Computed values

r²SCAN predicts that a substitutional In impurity at the Cu site (In_{Cu}) in 2H beta-CuCNS (1-in-18 replacement) has a substitution energy E_sub of 0.82 eV. PET-OMat-S (machine-learned potential) gives Sb substituting for Ge (4-fold site) in Sr2ScIr4Ge3 in P-4m2 (1 in 12) a substitution energy E_sub of -0.10 eV. r²SCAN+rVV10 predicts that a substitutional Re impurity at the Sn site in rhombohedral SnSb₂Te₄ in R3̄m (site fraction 1/4) has a substitution energy E_sub of 2.99 eV. r²SCAN+D3(BJ)-ATM predicts that Ge substituting for Al (site 2 of 2) in HgAl2S4 in I-4 (1 in 16) has a substitution energy E_sub of 3.44 eV. HSE06 predicts that Sb substituting for Sn in La4Sn3 in I-43d (1 in 12) has a substitution energy E_sub of -0.94 eV. HSE06 predicts that a substitutional Ba impurity at the La site (Ba_{La}) in monoclinic La₂YLuO₆ in P2₁/c (1-in-8 replacement) has a substitution energy E_sub of 4.60 eV. LDA predicts that a substitutional Te impurity at the Sb site (Te_{Sb}) (site 2 of 2) in a sheet of InSbSe (1-in-12 replacement) (remark: doubtful: it includes the strain energy of another functional's geometry) has a substitution energy E_sub of 0.53 eV. SevenNet-0 (machine-learned potential) gives a substitutional Mo impurity at the W site (Mo_{W}) (14-fold site) in tetragonal Ta₃W₄Cr in P4/mmm (1-in-16 replacement) a substitution energy E_sub of -0.01 eV. HSE06 gives a substitutional Ta impurity at the Sc site (Ta_{Sc}) in tetragonal Mg₂ScZn in I4/mmm (1-in-10 replacement) (remark: doubtful) a substitution energy E_sub of 1.74 eV. PET-OMat-S (machine-learned potential) gives Au substituting for Ir in TiIrSi in Pnma (1 in 8) a substitution energy E_sub of 1.55 eV. PET-OMat-S (machine-learned potential) gives a substitutional Ga impurity at the Ge site (Ga_{Ge}) in hexagonal BaNi₃Ge₂ in P6₃/mmc (1-in-12 replacement) a substitution energy E_sub of 0.31 eV. r²SCAN gives a substitutional Mo impurity at the vanadium site (Mo_{V}) in hexagonal HfV₆Ge₆ in P6/mmm (1-in-18 replacement) (remark: doubtful) a substitution energy E_sub of 0.59 eV. r²SCAN+rVV10 gives Ga substituting for Si in BaCo2Si2 in I4/mmm (1 in 10) a substitution energy E_sub of 0.71 eV. mBEEF predicts that Cl substituting for O (site 1 of 3) in TbAl3B4O12 in R32 (1 in 24) (remark: doubtful: it includes the strain energy of another functional's geometry) has a substitution energy E_sub of 6.22 eV. r²SCAN gives In substituting for Ga in Sc4RhPd2Ga in R-3m (1 in 4) a substitution energy E_sub of 0.46 eV. r²SCAN-L gives a substitutional Pt impurity at the Rh site (Pt_{Rh}) in cubic TaRhCu₄ in F4̄3m (1-in-4 replacement) (remark: doubtful: it includes the strain energy of another functional's geometry) a substitution energy E_sub of -0.29 eV. vdW-DF-cx gives a substitutional Zr impurity at the Nb site (Zr_{Nb}) (site 1 of 2) in niobium trisulfide-I (1-in-8 replacement) (remark: doubtful: it includes the strain energy of another functional's geometry) a substitution energy E_sub of -1.72 eV. HSE06 predicts that a substitutional Co impurity at the Ir site (Co_{Ir}) in cubic VIr₃ in Pm3̄m (1-in-24 replacement) has a substitution energy E_sub of 1.35 eV. r²SCAN predicts that Al substituting for In (site 1 of 2) in Au4In3Sb in I4/mmm (1 in 12) has a substitution energy E_sub of 0.09 eV. r²SCAN gives a substitutional Hf impurity at the Sc site (Hf_{Sc}) in monoclinic scandium disilicide in C2/c (1-in-16 replacement) a substitution energy E_sub of -0.31 eV. PET-OMat-S (machine-learned potential) gives a substitutional Ca impurity at the Mg site (Ca_{Mg}) in cubic MgIr₂In in Fm3̄m (1-in-8 replacement) a substitution energy E_sub of 0.74 eV. r²SCAN gives a substitutional Sn impurity at the As site (Sn_{As}) in orthorhombic Co₄AsSb₃ in Pmm2 (1-in-4 replacement) a substitution energy E_sub of 0.25 eV. PBEsol predicts that Ti substituting for Hf in HfZrCTe in P-3m1 (1 in 8) has a substitution energy E_sub of 0.34 eV. PET-MAD-S 1.6 (machine-learned potential) predicts that Al substituting for Ge (site 2 of 7) in Ge7SSe3Te3 in Cm (1 in 28) has a substitution energy E_sub of -0.66 eV. HSE06 predicts that a substitutional Sb impurity at the Ta site (Sb_{Ta}) in A15 Ta₃Sn (1-in-24 replacement) has a substitution energy E_sub of 0.72 eV. PBEsol gives a substitutional Cr impurity at the Nb site (Cr_{Nb}) in cubic NbRhNi₄ in F4̄3m (1-in-4 replacement) a substitution energy E_sub of 2.37 eV. r²SCAN gives a substitutional Bi impurity at the Cu site (Bi_{Cu}) in stannite Cu₂CdSiTe₄ (1-in-8 replacement) (remark: doubtful) a substitution energy E_sub of 2.93 eV. PBEsol gives Se substituting for B (site 1 of 4) in Fe5NiB6 in Amm2 (1 in 18) a substitution energy E_sub of 3.96 eV. r²SCAN+rVV10 predicts that Co substituting for Cu in Cu2ZnGeTe4 in I-42m (1 in 8) (remark: doubtful: it includes the strain energy of another functional's geometry) has a substitution energy E_sub of 0.68 eV. r²SCAN gives a substitutional Ge impurity at the C site (Ge_{C}) (site 1 of 3) in monoclinic Zr₆C₅ in C2/m (1-in-15 replacement) a substitution energy E_sub of 2.80 eV. PET-OMat-S (machine-learned potential) gives a substitutional Ca impurity at the La site (Ca_{La}) (next to 4 Fe and 10 Sn) in monoclinic La₃Fe₂Sn₇ in P2/m (1-in-6 replacement) a substitution energy E_sub of 0.71 eV. PBEsol predicts that a substitutional Ga impurity at the Sn site (Ga_{Sn}) (site 2 of 3) in orthorhombic La₂Ni₃IrSn₄ in C222 (1-in-12 replacement) has a substitution energy E_sub of 0.10 eV.